{"compound": "aqueous-phase F⁻-induced B–O cleavage of the borosilicate glass model BF2–OSi(OH)3", "system": "extra explicit waters: 3, etchant: 1 M, mechanism: associative", "method": "r2SCAN-D4/SMD//B3LYP-D4", "remark": "this method missed its lab check", "free energy of the adduct intermediate relative to the isolated reactants at 25 °C [kJ/mol]": -56.2}
{"compound": "amorphous SiO2 with 4.1 OH per nm²", "system": "band of the rock of CH3 bonded to O (mixed with the bend of OH bonded to Si; 7 modes per cell) at the reacting site before the step O-H* + O-Hf(OMe)3* → (O)2Hf(OMe)2* + MeOH (earlier: Hf(OMe)4 monomer binds at O-H and loses OMe as MeOH), 1.5 nm² cell", "method": "r2SCAN+rVV10", "remark": "such values missed their lab check in r2SCAN+rVV10; one small patch, and a learned potential made the glass", "intensity-weighted band centre (harmonic) [cm-1]": 1187, "harmonic frequency ω of the deuterated analog (D for H) [cm-1]": 905}
{"compound": "dissociation of adsorbed TiCl4 into adsorbed TiCl3 and Cl on the Si-terminated C54-TiSi2(111) surface precovered with 8.8 CH3/nm²", "system": "A = 1.36 nm²", "method": "optB88-vdW//rev-vdW-DF2", "remark": "the same calculation in rev-vdW-DF2 missed its lab check on clean surfaces' barriers; the surface itself rearranges; an adsorbed state may be short-lived; may include a further rebuilding of the surface", "Ea from the adsorbed reactant [eV]": 1.65}
{"compound": "MgO", "system": "defect pair of substitutional B on the Mg site and an O-site vacancy, charge state 0, Cs symmetry", "method": "PBEsol at r2SCAN's lattice", "mean B–O distance (defect B to 2 O neighbours) [Å]": 1.507}
{"compound": "GaN(10-10), with one NH2 on each top Ga and one H on each top N", "system": "band of the antisymmetric Hf-Cl stretch of Cl bonded to Hf (mixed with the skeletal bend at Ga bonded to four N; one mode per cell) at the reacting site after the step N-H* + HfCl4 → N-HfCl3* + HCl, 1.0 nm² cell", "method": "r2SCAN+rVV10", "remark": "not checked against measurements; the product may have lower forms; less sure, as it couples to atoms that were held", "per-cell infrared absorption intensity for light polarized normal to the surface [km/mol]": 0.1}
{"compound": "bixbyite In2O3(001) capped with amorphous Al2O3", "system": "O atom (bonded to 1 Al at 1.74 Å and 2 In at 2.08 to 2.20 Å; 3.1 Å from the defect's centre; 0.1 Å into the bixbyite In2O3 from the interface) at an O vacancy with added F (charge +1; 1.4 Å into the amorphous Al2O3 from the interface) in a stack", "method": "r2SCAN ΔSCF on HSE06 geometries", "remark": "atoms' shifts narrowly missed their lab check; one small model of the interface", "core-level O 1s binding-energy shift (relative to the mean line inside the bixbyite In2O3 without the defect) [eV]": 0.82}
{"compound": "reaction intermediate for cleavage of the Al–N bond in AlCl2(H2O)-NH2 (AlN cluster model) by HF in aqueous solution", "system": "3 further explicit waters, etchant at 1 mol/L, a path on which the metal first binds the new group; at this point: with the bond whole and a new group other than water on the metal", "method": "B3LYP-D4/C-PCM", "Al(central)–N(leaving) bond length [Å]": 2.012, "length of the new Al-F bond [Å]": 1.779, "∠(new ligand–central atom–leaving group) [°]": 91}
{"compound": "the aqueous cleavage of the Si-O bond of Si(CF3)(OH)2-OSiH3 (a cluster model of a low-k film or a silane's monolayer) by water (helped by H3PO4)", "system": "3 further explicit waters, etchant at 1 mol/L, associative path", "method": "PBE0-D3(BJ)/SMD//B3LYP-D4", "remark": "this method missed its lab check", "Gibbs energy of the third reaction intermediate (adduct) minus the summed Gibbs energies of the individual reactants at 25 °C [kJ/mol]": 49.4, "ΔG(isolated reactants → Si–O cleavage TS4) at 25 °C [kJ/mol]": 50.1, "product-complex free energy at 25 °C, referenced to the free reactants [kJ/mol]": 20.3}